PET-OMat-S (machine-learned potential) gives a (101) slab of WMo4Si3 (I4/mcm, #140) (8.7 Å thick) a surface formation energy of 2.29 J m⁻².
PBEsol gives a (100) slab of CoNi2Zn (I4/mmm, #139) (5.3 Å thick) a surface formation energy of 2.33 J m⁻².
r2SCAN gives a (11-20) slab of CsIBr2 (R-3m, #166) (6.4 Å thick) a surface formation energy of 0.07 J m⁻².
HSE06 gives a (110) slab of wurtzite-derived Mg2SbN3 (15.4 Å thick) a surface formation energy of 1.76 J m⁻².
LDA+SOC predicts that a (0001) slab of CrRu3 (P63/mmc, #194) (8.4 Å thick) (remark: doubtful: it includes the strain energy of another functional's geometry) has a surface formation energy of 2.93 J m⁻².
HSE06 gives a (010) slab of Ag5In4 (P-1, #2) (9.1 Å thick) (remark: doubtful: it includes the strain energy of another functional's geometry) a surface formation energy of 0.66 J m⁻².
PBEsol predicts that a (11-20) slab of Hf4GeC2P (P-6m2, #187) (5.0 Å thick) has a surface formation energy of 2.53 J m⁻².
r2SCAN predicts that a (010) slab of ScInN2 (Pmc21, #26) (6.1 Å thick) has a surface formation energy of 1.37 J m⁻².
PBEsol gives a (11-20) slab of Mg3Ga (P-6m2, #187) (9.5 Å thick) a surface formation energy of 0.79 J m⁻².
LDA+U predicts that a (110) slab of Rb2VF2Cl4 (C2/m, #12) (16.8 Å thick) (remark: doubtful: it includes the strain energy of another functional's geometry) has a surface formation energy of 0.13 J m⁻².
r2SCAN+rVV10 predicts that the (100) surface of Ba2CuGe2O7 (P-421m) (4.2 Å film) has a surface formation energy of 0.95 J m⁻².
revTPSS gives a (001) slab of PtSbAs (P213, #198) (12.4 Å thick) (remark: doubtful: it includes the strain energy of another functional's geometry) a surface formation energy of 1.00 J m⁻².
HSE12s predicts that a (001) slab of Ti3MoC3 (Cmcm, #63) (8.6 Å thick) (remark: doubtful: it includes the strain energy of another functional's geometry) has a surface formation energy of 1.89 J m⁻².
r2SCAN gives the (10-10) surface of K2NaBi (P63/mmc) (9.8 Å film) a surface formation energy of 0.47 J m⁻².
HISS gives the (110) surface of CaCuO2 (Cmmm) (8.1 Å film) (remark: doubtful: it includes the strain energy of another functional's geometry) a surface formation energy of 1.40 J m⁻².
CHGNet 0.3.0 (machine-learned potential) predicts that the (010) surface of Sr3As2 (Immm) (11.9 Å film) has a surface formation energy of 0.32 J m⁻².